Calculated properties

A (101̄0)-oriented surface of Cs₂SrMnBr₆ (P3̄m1, trigonal) (thickness t = 6.7 Å) was studied in SOGGA, where its magnetization M equals 0.50 μB/atom.
Within r2SCAN, a (010)-oriented surface of BaCoO₃ (Cmcm, orthorhombic) (thickness t = 9.6 Å) is found to have a magnetization M of 0.60 μB/atom.
A (0001)-oriented surface of Mn₂Ga₂Sn (P3̄m1, trigonal) (thickness t = 5.0 Å) was studied in PBEsol, where its magnetization M equals 1.43 μB/atom.
A (112̄0)-oriented surface of AgCuF₆ (R3̄, rhombohedral) (thickness t = 5.2 Å) was studied in HSE06, where its magnetization M equals 0.00 μB/atom.
Within r2SCAN, Fe3Co6Ni2Pd4 (Cm) is found to have a magnetization M of 1.51 μB/atom.
The (10-10) surface of MnSe (P63mc) (3.6 Å film) was studied in r2SCAN (remark: not the ground state), where its magnetization M equals 2.50 μB/atom.
Within PBEsol+SOC, ErCoSi₂ (Cmcm, orthorhombic) is found to have a magnetization M of 0.62 μB/atom.
Within HSE06, a (110)-oriented surface of Fe₄Pt (I4/m, tetragonal) (thickness t = 13.8 Å) is found to have a magnetization M of 2.56 μB/atom.
Within r2SCAN, a (112̄0)-oriented surface of Rb₂RhF₆ (P3̄m1, trigonal) (thickness t = 11.8 Å) is found to have a magnetization M of 0.11 μB/atom.
Within GAM, a (100)-oriented surface of MnAuO₃ (P2₁/m, monoclinic) (thickness t = 17.8 Å) (remark: not the ground state) is found to have a magnetization M of 0.71 μB/atom.
MoCo₂Ni (I4̄m2, tetragonal) was studied in HSE06, where its magnetization M equals 0.77 μB/atom.
A (001)-oriented surface of CrCu₈ (I4/mmm, tetragonal) (thickness t = 5.4 Å) was studied in PBEsol, where its magnetization M equals 0.46 μB/atom.
Cr4Al5 (I4/mmm) was studied in PBEsol, where its magnetization M equals 0.31 μB/atom.
Within r2SCAN, Fe₃Pt₂ (I4/mmm, tetragonal) is found to have a magnetization M of 2.03 μB/atom.
Within r2SCAN, a (100)-oriented surface of FeCo₅Ni₂ (I4/mmm, tetragonal) (thickness t = 5.2 Å) is found to have a magnetization M of 1.77 μB/atom.
Within PBEsol, a (010)-oriented surface of VNb₂TaO₈ (Imm2, orthorhombic) (thickness t = 10.2 Å) (remark: not the ground state) is found to have a magnetization M of 0.21 μB/atom.